Simulation summary

- zinc dihydride (ZnH2) [I-42d, No. 122]: DFT-r2SCAN volume 12.0 Å³ per atom
- Cs2HfI6 [P-3m1]: DD-r2SCANH with spin-orbit coupling theoretical band gap 3.71 eV
- BaRuHgGe [P4/nmm]: DFT-r2SCAN phonon-limited resistivity at 300 K 60.7 μΩ cm
- I3Li6N [R-3, No. 148]: HSE06+D3 theoretical band gap 3.96 eV